Calculated properties

When an unsupported (110) film with a thickness of 1.14 nm, made of WSi₂ (I4/mmm, no. 139) (5 atomic layers, with 5.6 F atoms/nm² adsorbed in an ordered layer on the top face, 300 K, current along [1-1-1]) is calculated with PBEsol + non-self-consistent spin-orbit coupling on rescaled r2SCAN geometries (remark: not checked against measurements; functionals differ widely on its moments), the G_ball/W (ΔEF = -0.2 eV) is 5.78 G₀/nm, the G_ball/W (ΔEF = -0.1 eV) is 6.07 G₀/nm, the G_ball/W (ΔEF = +0.1 eV) is 5.54 G₀/nm and the G_ball/W (ΔEF = +0.2 eV) is 5.37 G₀/nm.
When a Zn atom (neighbours O at 1.96, 1.96 and 1.97 Å; H at 1.62 Å; nearest metal Ga at 2.91 Å; 1.62 Å from the defect) at an O vacancy holding two H (charge 0; as two H on metals; the missing O was bonded to 1 In and 2 Zn; nearest metals Zn at 2.0 Å, In at 2.0 Å, Zn at 2.3 Å, In at 3.2 Å and Ga at 3.5 Å) in amorphous indium gallium zinc oxide with an atomic ratio of In:Ga:Zn = 3:1:2 is calculated with HSE06 on r2SCAN geometries (remark: such values missed their lab check; a learned potential made the glass), the nuclear quadrupole coupling constant C_Q of ⁶⁷Zn is 24.8 MHz and the EFG asymmetry parameter η is 0.63.
When the Mo(110)/w-Al₀.₆₇Sc₀.₃₃N(0001)/Mo(110) capacitor in short circuit (8 cation planes thick, ordered alloy with zigzag chains of the rarer cation, bcc Mo strained to fit the film, single domain, with 1/3 F added for each outermost cation at its top interface, polarized away from the top interface, at the interface that the polarization points toward) is calculated with r2SCAN+rVV10 (remark: not checked against measurements; an interface reacted), the 2D density of N(film)···Mo(electrode) close contacts is 1.2 per nm², the d_min(N_film–Mo_electrode) is 2.65 Å, the mean separation of film N and electrode Mo atoms in contact across the interface is 2.65 Å, the 2D density of Al(film)···Mo(electrode) close contacts is 19.3 per nm², the d_min(Al_film–Mo_electrode) is 2.74 Å and the mean separation of film Al and electrode Mo atoms in contact across the interface is 2.99 Å.
We ran r2SCAN meta-GGA on an O atom (neighbours Ga at 1.82 Å (which has 4 O), Ga at 1.93 Å (5 O), In at 2.22 Å (2 O); 3.57 Å from the defect) at an O vacancy holding one H (charge -1; as H on metal; the missing O was bonded to 1 In and 2 Ga; nearest metals Ga at 1.8 Å, Ga at 2.0 Å, In at 2.5 Å, Zn at 3.3 Å and Ga at 3.4 Å) in amorphous In-Ga-Zn oxide (In:Ga:Zn = 1:4:1) (remark: such values missed their lab check; a learned potential made the glass; it may ionize in a larger cell; metals trap two of the electrons, and in HSE06 such forms are almost never as stable as charge +1) and found that its C_Q(¹⁷O) is 5.00 MHz and its EFG asymmetry parameter η is 0.67.
We ran r2SCAN on HSE06 geometries on the S(O) defect in monoclinic ZrO₂ (charge -1, spin 1/2, on the O site with 3 Zr at a mean 2.09 Å, about C1 symmetry, nucleus: Zr with 7 O at 2.03 to 2.32 Å, 4.0 Å from the atom with the most spin) (remark: not checked against measurements; the sign means little, as η is near 1) and found that its ⁹¹Zr quadrupole coupling constant CQ is -27.3 MHz.
We ran RPBE//rev-vdW-DF2 on the reaction Rh(acac)(cod)* → Rh(cyclo[CCH2CH2CHCHCH2CH2CH])(acac)* + H* on Rh(211) precovered with 7.3 CO per nm² (1.78 nm² cell, acac: acetylacetonate, cod: 1,5-cyclooctadiene) (remark: the reactant is unbound in this method, so this means little) and found that its Ea from the adsorbed reactant is 1.17 eV.
We ran HSE06 hybrid DFT on La(Hf)–N(O) in ordered Hf₀.₅Zr₀.₅O₂ (Pc, no. 7) (an ordered alloy, in its lowest form at each charge) (remark: not checked against measurements) and found that its change in defect formation energy at -1.5% volumetric strain under hydrostatic deformation, charge state 0 is 295 meV, its change in defect formation energy at +1.5% volumetric strain under hydrostatic deformation, charge state 0 is -285 meV, its change in defect formation energy at -2% biaxial strain in the (001) plane for charge state 0 is 359 meV, its change in defect formation energy at +2% biaxial strain in the (001) plane for charge state 0 is -350 meV, its formation energy relative to the unstrained crystal at -1% strain under [100] uniaxial stress, defect charge 0 is 92 meV and its formation energy relative to the unstrained crystal at +1% strain under [100] uniaxial stress, defect charge 0 is -87 meV.
When initially bare ZrN(100), after adsorbing 19.1 Cl per nm² (0.84 nm² cell) is calculated with r2SCAN+rVV10 (remark: a rebuilt layer, which a real surface needn't reach; its electronic state is in doubt; the slab may be too thin), the electron work function is 4.42 eV and the work function change upon surface modification is 2.14 eV.
We ran harmonic transition-state theory on RPBE//rev-vdW-DF2 on the reaction Si2Cl6* → SiCl2SiCl3* + Cl* on Si-terminated NbSi2(10-12) precovered with 13.7 Si per nm² (1.53 nm² cell) (remark: the layer has a lower arrangement that the search missed; may be too fast, as any rise to the separated fragments isn't counted; the reactant is unbound in this method, so this means little) and found that its log10 k_fwd (s⁻¹) at 200 °C is 6.4, its log10 k_fwd (s⁻¹) at 300 °C is 7.4 and its log10 k_fwd (s⁻¹) at 400 °C is 8.1.
When an O atom (of a hydroxyl; neighbours Ga at 1.88 Å (which has 5 O), Zn at 2.12 Å (4 O); H at 0.970 Å; 0.97 Å from the defect) at interstitial H (charge +1; as a hydroxyl; nearest metals Ga at 2.4 Å, Zn at 2.7 Å, Ga at 2.8 Å, Zn at 2.8 Å and Ga at 3.4 Å) in amorphous Ga-Zn oxide (Ga:Zn = 1:1) is calculated with r2SCAN meta-GGA (remark: not checked against measurements; a learned potential made the glass; without the cell's charged background, about 0.2 eV higher per unit of positive charge; with the core hole its sign may differ), the initial-state contribution to the O 1s binding energy shift from the average over O atoms in the defect-free film is 1.02 eV and the initial-state O 1s core-level binding energy shift relative to the same atom in the defect-free structure is 1.54 eV.
When an N atom (bonded to 2 C, and to Si of the surface) of intact adsorbed pyridine on Si(111), with one F on each top Si atom (coverage 0.87 per nm²) is calculated with PBEsol ΔSCF on r2SCAN+rVV10 geometries (remark: an idealized termination), the N 1s BE (vs. E_vac of the adsorbate-free surface, one-point calibration to experiment) is 406.99 eV.
When three-step thermal ALD of Mo on the Mo(111) surface with sequential MoO₂Br₂, O₂ and H₂ exposures (doses: 10 Pa for 2 s then 100 Pa for 10 s then 100 Pa for 10 s, with 5 s purges) is calculated with a mean-field microkinetic model on optB88-vdW//rev-vdW-DF2 (worse than guessing on published processes) (remark: this model missed its lab check; a real surface may go on oxidising; saturation is unsure, as dense layers rebuild the surface; no growth of Mo, with solid MoO2 favoured; that may be false, as this functional puts deposition too far uphill), the net Mo loading per cycle at T = 100 °C is 0.00 atoms/nm², the net Mo loading per cycle at T = 200 °C is 0.00 atoms/nm², the net Mo loading per cycle at T = 300 °C is 0.00 atoms/nm² and the net Mo loading per cycle at T = 400 °C is 0.00 atoms/nm².
When GaAs (F-43m) at a substitutional P doping level of 6.9×10²⁰ cm⁻³ (As-site dopant fraction x = 3.12%) (periodic array of neutral dopants, at the undoped r2SCAN lattice, no spin-orbit coupling) is calculated with TASK on r2SCAN geometries (remark: not checked against measurements), the position of the L conduction-band minimum relative to Ec before doping is 0.337 eV and the doping shift ΔEL − ΔEc of the CB valley at L relative to the band edge is -0.007 eV.
We ran r2SCAN meta-GGA on Y diffusion via vacancies in Ti₃SiC₂ (P6₃/mmc, no. 194) (on Si's site, paired with a vacancy of Si) (remark: not checked against measurements) and found that its solute–vacancy binding enthalpy at 0 K (positive when the pair is bound) is -0.10 eV.
We ran HSE06 hybrid DFT on B(C)–Sc(Si) in 4H-SiC (P6₃mc, no. 186) (4H polytype, charge -1, spin 1/2, on the hexagonal site of C and the quasi-cubic site of Si, about Cs symmetry, nucleus: Si with 4 C at 1.88 to 1.89 Å, 3.28 Å from the atom with the most spin) (remark: the isotropic part lacks core polarization) and found that its ²⁹Si HFC Axx (principal value of smallest magnitude) is -13.1 MHz, its ²⁹Si principal hyperfine coupling constant (intermediate in magnitude) is -13.4 MHz and its ²⁹Si principal hyperfine coupling constant of largest magnitude is -15.6 MHz.
When an O atom (bonded to 1 O at 1.45 Å, 1 Hf at 2.11 Å and 1 In at 2.17 Å; 4.5 Å from the defect's centre; 0.2 Å into the amorphous In2O3 from the interface) at Al on In's site with added H (charge +3; 4.1 Å into the amorphous In2O3 from the interface) in a stack of amorphous HfO₂ on an amorphous In₂O₃ substrate is calculated with r2SCAN ΔSCF on HSE06 geometries (remark: atoms' shifts narrowly missed their lab check; one small model of the interface; includes a wider rearrangement of the stack), the core-level shift (CLS) of O 1s from its mean binding energy inside the pristine (defect-free) amorphous In₂O₃ is 2.77 eV.
When randomly distributed substitutional Zr on Al sites in Al₂Cu (I4/mcm, no. 140) (6.2 per 100 lattice sites, or 9% of the Al sites) is calculated with GGA-PBEsol (remark: many defects may have changed form on relaxing; not fully relaxed), the typical dNN(Zr–Zr) is 4.08 Å, the typical shortest Zr–Cu distance for each Zr atom is 2.74 Å, the typical shortest Zr–Al distance for each Zr atom is 2.81 Å, the typical dNN(Cu–Cu) is 2.43 Å, the typical shortest Cu–Al distance for each Cu atom is 2.48 Å and the typical dNN(Al–Al) is 2.71 Å.
We ran r2SCAN meta-GGA on He at a vacancy trap on the Ta sublattice of TaC (Fm-3m, no. 225) (He next to 6 C) (remark: not checked against measurements) and found that its binding energy Eb between the vacancy and the He interstitial (zero-point vibrations omitted, positive if binding is favourable) is 4.96 eV and its interstitial He–vacancy binding energy including zero-point energy (positive = attractive) is 4.99 eV.
We ran r2SCAN meta-GGA on the Alᵢ defect in w-AlN (net spin 1 μB at charge 0 and 0 μB at charge -1, in a metastable form at charge -1) (remark: such values missed their lab check) and found that its lattice relaxation energy in charge state 0, starting from the relaxed structure of charge state -1 is 0.84 eV, its S (q = 0, from the q = -1 geometry) is 18, its effective phonon energy ħΩ in charge state 0, along the 0/-1 configuration coordinate is 39 meV, its lattice relaxation energy in charge state -1, starting from the relaxed structure of charge state 0 is 0.71 eV, its S (q = -1, from the q = 0 geometry) is 15 and its effective phonon energy ħΩ in charge state -1, along the 0/-1 configuration coordinate is 39 meV.
We ran RPBE at r2SCAN's lattice on Si(Ga)–Te(P) in zinc-blende GaP (F-43m, no. 216) (charge 0, C3v symmetry, local vibrational mode: the 3rd highest of 3, mostly of atoms other than the defect's Si, in a phonon gap) (remark: its lab check passed, but had no case like this) and found that its harmonic wavenumber for a supercell of 64 lattice sites with single-k-point sampling is 297 1/cm.
We ran DD-r2SCAN + one-dimensional multiphonon theory with HSE06 coupling on the N(O) defect in anatase TiO₂ (net spin 1 μB at charge +6 and 0 μB at charge +5, in a metastable form at charge +5) (remark: it has rearranged away from the named sites; one charge is never the lowest (negative U); an unsure charge correction; from an extrapolated curve; other routes probably dominate; such values missed their lab check badly, and real capture can be far faster) and found that its electron trapping cross-section at 300 K, direct multiphonon mechanism, trap charge +6 before capture is 2.6e-15 cm².
We ran RPBE on a lone Bi ad-atom on Ir(100) (remark: the same calculation in r2SCAN+rVV10 missed its lab check on barriers) and found that its hopping diffusion barrier E_hop along the lowest-barrier direction is 0.863 eV.
We ran r2SCAN molecular dynamics on one impact of a neutral 15 eV Ar atom on bare amorphous Al2O3 (incident along the normal, aimed at a point 0.1 Å from the highest atom, which is O, on a line that passes 0.10 Å from O at the top and 1.49 Å from Al 0.5 Å below the top, slab at 0 K, depths below the host's highest atom, negative above it) (remark: the total energy wasn't well conserved; one trajectory, not a mean; a learned potential made the glass) and found that its E_kin,slab(t = 1.3 fs) is 0.00 eV, its E_kin,slab(t = 8.9 fs) is 0.00 eV, its E_kin,slab(t = 16.7 fs) is 0.11 eV, its E_kin,slab(t = 23.8 fs) is 2.25 eV, its E_kin,slab(t = 27.8 fs) is 5.33 eV and its E_kin,slab(t = 56.1 fs) is 6.94 eV.
We ran rev-vdW-DF2 on the reaction H2* + Cl* → HCl* + H* on Si-terminated IrSi(011) (axes b < a < c) precovered with 8.9 Cl per nm² (1.57 nm² cell) (remark: this method missed its lab check on clean surfaces' barriers) and found that its activation barrier with respect to the separately adsorbed reactants is 0.73 eV and its Ea of the reverse step, with the products adsorbed apart as the reference is 0.99 eV.
When the reaction Si-O + NH3 → Si-NH2 + H-O of one molecule with one Si-O bond in borosilicate glass with four B to 15 Si (modelled as Si30B8O72) (at one 1.61 Å bond picked as typical, with the attacked Si bonded to 4 O, and the leaving O to 2 Si at an angle of 148° to the bond) is calculated with r2SCAN+rVV10 (remark: barely checked against measurements; the glass is a bond-switching model; probably about 0.2 eV too low, to judge by coupled cluster on molecules), the saddle-point energy (isolated molecule + pristine glass taken as zero) is 1.41 eV and the activation barrier ΔE‡ referenced to the molecule's most stable precursor state at the bond is 1.85 eV.
When the exchange reaction NbH₂F₃(g) + AlH₃(g) → NbH₃F₂(g) + AlH₂F(g) is calculated with transition-state theory with Eckart tunneling on ωB97M-V//ωB97X-D3(BJ) (remark: not checked against measurements; in ωB97M-V at 300 °C it's limited by collisions, so only an upper bound; overstated, as the saddle lies below the reactants), the log10 of the high-pressure-limit rate constant (cm³ molecule⁻¹ s⁻¹) at 100 °C is -9.4, the log10 of the high-pressure-limit rate constant (cm³ molecule⁻¹ s⁻¹) at 200 °C is -9.3, the log10 of the high-pressure-limit rate constant (cm³ molecule⁻¹ s⁻¹) at 300 °C is -9.3 and the log10 of the high-pressure-limit rate constant (cm³ molecule⁻¹ s⁻¹) at 400 °C is -9.2.
We ran r2SCAN+rVV10 on a free-standing rutile (P42/mnm) SnO₂(001) slab with 10 cation layers (with 1 HF taken up on each face per 23 Å² cell) (remark: not checked against measurements; sensitive to the arrangement of H) and found that its interplanar spacing of cation planes 7 and 8, indexed from the surface with the higher vacuum energy level is 1.565 Å, its interplanar spacing of cation planes 8 and 9, indexed from the surface with the higher vacuum energy level is 1.660 Å and its interplanar spacing of cation planes 9 and 10, indexed from the surface with the higher vacuum energy level is 1.488 Å.
When the Sn(As) defect in ordered In₀.₂₅Al₀.₇₅As (P-43m, no. 215) (an ordered alloy) is calculated with HSE06 hybrid DFT, the shortest Sn–Al separation, defect charge +1 is 2.62 Å, the Δr(Sn) from the lattice site, q = +1 is 0.25 Å, the shortest Sn–Al separation, defect charge 0 is 2.60 Å, the Δr(Sn) from the lattice site, q = 0 is 0.10 Å, the shortest Sn–Al separation, defect charge -1 is 2.57 Å and the Δr(Sn) from the lattice site, q = -1 is 0.05 Å.
When the reaction O-In(acac)2* + H2O → O-In(OH)(acac)* + Hacac (co-reactant's ligand exchange; following O-H* + In(acac)3 → O-In(acac)2* + Hacac; the grafted In is bonded to one O and one OH of the surface) on hydroxylated wz-ZnO(0001) with 5.6 bridging OH per nm² (1.08 nm² cell) is calculated with transition-state theory on r2SCAN+rVV10 (remark: this method missed its lab check on barriers; a lower path may exist; the polar slab has an unscreened field; the products lie above the transition state), the decadic logarithm of the rate per available site in 1/s, from the gas phase over the barrier, at 1 Torr and 200 °C is 2.9, the decadic logarithm of the rate per available site in 1/s, from the gas phase over the barrier, at 1 Torr and 300 °C is 2.7, the decadic logarithm of the rate per available site in 1/s, from the gas phase over the barrier, at 1 Torr and 400 °C is 2.5, the log10 of the rate constant in s⁻¹ from an intermediate at 100 °C is -0.2, the log10 of the rate constant in s⁻¹ from an intermediate at 200 °C is 2.7 and the log10 of the rate constant in s⁻¹ from an intermediate at 300 °C is 4.6.
We ran r2SCAN on r2SCAN+rVV10 geometries on one N2 molecule in amorphous GeS2 (at one cell's lowest site, centred 3.79 Å from the nearest atom of the undisturbed glass, closest contact N to S 3.41 Å) (remark: not checked against measurements; a learned potential made the glass) and found that its dissolution energy (referenced to the free gas, negative if favorable) is -0.07 eV.
We ran optB86b-vdW on r2SCAN geometries on Cr migration by the vacancy mechanism in Ti2N (P42/mnm) (on Ti's site, paired with a vacancy of Ti) (remark: not checked against measurements) and found that its solute–vacancy binding enthalpy at 0 K (positive when the pair is bound) is 0.25 eV.
When sodium interstitial in amorphous TiN (relaxed from the largest voids, mean over sites) is calculated with PBEsol on r2SCAN geometries (remark: the same calculation in r2SCAN missed its lab check; a learned potential made the glass; the glass settled further at some sites; an estimate, as the glass settled further at some sites; single hops understate the barrier to diffusion), the solution energy at the saddle point of the lowest-barrier hop, relative to bulk Na is 2.98 eV.